Simulation summary

TPSSh predicts that Bi2Sb4SeTe8 (Cm, No. 8) (biaxially strained by +1.2% in the (001) plane) has a theoretical VBM–CBM gap of 0.54 eV.